{"formula": "monoclinic Ag8Cu", "sg": "C2/m", "case": "under biaxial strain of +4.5% in the (100) plane", "xc": "EAM (force field)", "ΔE vs. the undeformed cell [meV atom⁻¹]": 29.90, "average of the two in-plane principal stresses (tension taken as positive) [GPa]": 5.927}
{"formula": "tetragonal BaMn2PSb", "sg": "I4mm", "case": "FM spin arrangement", "xc": "r2SCAN", "density of electronic states g(E) within roughly 0.4 eV on either side of the Fermi level [states/eV per atom]": 0.619, "spin polarization near the Fermi level [%]": -12.09, "maximum local spin moment [μ_B]": 2.317}
{"formula": "tetragonal platinous sulfide", "case": "+1.5% biaxial (001) strain at constant perpendicular cell length", "xc": "r2SCAN", "lowest Γ-point phonon frequency excluding acoustic modes (imaginary reported as negative) [1/cm]": 105.7}
{"formula": "tetragonal ZrIr6Al", "sg": "P4/mmm", "case": "under uniaxial strain of -1% in the [001] direction", "xc": "PET-MAD-S 1.6 (machine-learned potential)", "atomic volume [Å3/atom]": 14.8}
{"formula": "rhombohedral InB2Al4N7", "sg": "R3m", "xc": "r2SCAN", "directional harmonic mean hole mass ⟨1/mh*⟩⁻¹ [m_e]": 0.763}
{"formula": "tetragonal Al4P3Bi", "sg": "I-42m", "xc": "PET-OMAD-S (machine-learned potential)", "C44 [GPa]": 45.98, "polycrystalline Poisson's ratio ν (Hill average)": 0.283, "longitudinal sound velocity vl (polycrystalline) [km/s]": 5.568, "speed of sound (shear waves, polycrystal) [km/s]": 3.062, "Debye temperature derived from elastic moduli [K]": 358.8}
{"formula": "LiAg2Cl3", "sg": "Fmmm", "xc": "MN15-L", "energy at which optical absorption first reaches 10 per micrometre [eV]": 4.278, "R at 589 nm [%]": 10.95, "index of refraction at 589 nm": 1.989, "k (589 nm)": 0.000, "index of refraction at 193 nm": 2.096, "k (193 nm)": 0.781}
{"formula": "triclinic C22H12N2O2S", "sg": "P-1", "case": "under 2 GPa pressure", "xc": "PET-OMat-S+D3(BJ) (machine-learned potential)", "lowest Γ-point phonon frequency excluding acoustic modes (imaginary reported as negative) [1/cm]": 44.22}